A (010)-oriented surface of ordered W0.5Mo0.5 (space group No. 65) (11.3 Å thin film) was studied in GGA-PBE, where its surface energy equals 3.04 J/m2.
Within r²SCAN, the (11-20) surface of Ge7C (space group P3m1) (3.8 Å film) (remark: doubtful: it includes the strain energy of another functional's geometry) is found to have a surface energy of 0.58 J/m2.
Within LDA, the (11-20) surface of SnPbSTe (space group R3m) (8.8 Å film) is found to have a surface energy of 0.38 J/m2.
A (010)-oriented surface of ordered Hf0.5Ti0.5Si (space group No. 26) (10.2 Å thin film) was studied in MACE-MPA-0 (machine-learned potential), where its surface energy equals 2.24 J/m2.
A (010)-oriented surface of In2Ga2AlP5 (space group No. 44) (7.9 Å thin film) was studied in TPSS (remark: doubtful: it includes the strain energy of another functional's geometry), where its surface energy equals 0.67 J/m2.
A (110)-oriented surface of tetragonal WSi2 (13.7 Å thin film) was studied in GGA-PBE, where its surface energy equals 2.28 J/m2.
When In (I4/mmm) is measured, the mean surface energy is 0.6 J/m². Within GGA-PBEsol, a (001)-oriented surface of In (space group No. 229) (11.2 Å thin film) is found to have a surface energy of 0.54 J/m2.
A (100)-oriented surface of PdNiGeSi (space group No. 31) (7.0 Å thin film) was studied in PW91 (remark: doubtful: it includes the strain energy of another functional's geometry), where its surface energy equals 1.28 J/m2.
A (11-20)-oriented surface of AgInS2 (space group No. 166) (7.6 Å thin film) was studied in LDA (remark: doubtful: it includes the strain energy of another functional's geometry), where its surface energy equals 0.63 J/m2.
Within GGA-PBEsol, the (100) surface of AgCuS (space group Cmcm) (5.8 Å film) is found to have a surface energy of 0.38 J/m2.
A (11-20)-oriented surface of CuPt-ordered GaAs0.5Sb0.5 (4.2 Å thin film) was studied in PET-OMAD-S (machine-learned potential), where its surface energy equals 0.47 J/m2.
Within LDA, the (11-20) surface of InGaZnO4 (space group R3m) (8.3 Å film) (remark: doubtful: it includes the strain energy of another functional's geometry) is found to have a surface energy of 1.31 J/m2.
The (11-20) surface of ScAlN2 (space group R3m) (8.1 Å film) was studied in PET-OMat-S (machine-learned potential), where its surface energy equals 1.40 J/m2.
In the lab, Pd (fcc, Fm-3m) shows a mean surface energy of 2.1 J/m². Within r²SCAN, a (001)-oriented surface of Pd (space group No. 227) (4.8 Å thin film) is found to have a surface energy of 1.62 J/m2.
Within SCAN, a (11-20)-oriented surface of KSn2AsBr2 (space group No. 187) (6.3 Å thin film) (remark: doubtful: it includes the strain energy of another functional's geometry) is found to have a surface energy of 0.32 J/m2.
A (100)-oriented surface of LaCuOSe (space group No. 129) (4.1 Å thin film) was studied in PBE+D3, where its surface energy equals 0.88 J/m2.
Within r²SCAN, a (001)-oriented surface of NaCl-type NaH (12.0 Å thin film) is found to have a surface energy of 0.25 J/m2.
The (10-10) surface of Zr2NbN3 (space group P-3m1) (5.5 Å film) was studied in GGA-PBEsol, where its surface energy equals 2.66 J/m2.
The (110) surface of NaC (space group I41/acd) (9.6 Å film) was studied in GGA-PBE, where its surface energy equals 0.42 J/m2.
Within LDA, a (11-20)-oriented surface of MoN (space group No. 194) (4.3 Å thin film) (remark: doubtful: it includes the strain energy of another functional's geometry) is found to have a surface energy of 2.95 J/m2.
A (010)-oriented surface of VW3 (space group No. 65) (11.1 Å thin film) was studied in GGA-PBEsol, where its surface energy equals 3.49 J/m2.
Within r²SCAN, the (11-20) surface of 9R Li (space group R-3m) (6.1 Å film) (remark: doubtful: it includes the strain energy of another functional's geometry) is found to have a surface energy of 0.48 J/m2.
The (111) surface of antifluorite Mg2Ge (space group Fm-3m) (11.1 Å film) was studied in PET-MAD-S 1.6+D3(BJ) (machine-learned potential), where its surface energy equals 0.87 J/m2.
A (11-20)-oriented surface of InGa3As2Sb2 (space group No. 156) (10.7 Å thin film) was studied in PET-MAD-S 1.6 (machine-learned potential), where its surface energy equals 0.40 J/m2.
The (100) surface of Cd4HgTe5 (space group Imm2) (9.2 Å film) was studied in GGA-PBE (remark: doubtful: it includes the strain energy of another functional's geometry), where its surface energy equals 0.17 J/m2.
Within r²SCAN, the (11-20) surface of Cd3S2Se (space group P-3m1) (7.7 Å film) is found to have a surface energy of 0.63 J/m2.
Measurements on the (001) surface of MgO (Fm-3m) find a surface energy of 1.2 J/m² (rock-salt, (001) face). A (001)-oriented surface of MgO (12.7 Å thin film) was studied in MACE-MPA-0 (machine-learned potential), where its surface energy equals 0.70 J/m2.
A (0001)-oriented surface of Ni3Sn (space group No. 194) (10.5 Å thin film) was studied in r²SCAN (remark: doubtful: it includes the strain energy of another functional's geometry), where its surface energy equals 1.54 J/m2.
The (100) surface of PbFBr (space group P4/nmm) (4.1 Å film) was studied in AM05 (remark: doubtful: it includes the strain energy of another functional's geometry), where its surface energy equals 0.09 J/m2.
A (110)-oriented surface of MnFe (space group No. 221) (5.9 Å thin film) was studied in GGA-PBEsol, where its surface energy equals 3.11 J/m2.
A (001)-oriented surface of CrB-type CaSi (5.8 Å thin film) was studied in LDA (remark: doubtful: it includes the strain energy of another functional's geometry), where its surface energy equals 1.12 J/m2.
Within GGA-PBE, a (110)-oriented surface of TaRe2 (space group No. 139) (4.5 Å thin film) (remark: doubtful: it includes the strain energy of another functional's geometry) is found to have a surface energy of 2.66 J/m2.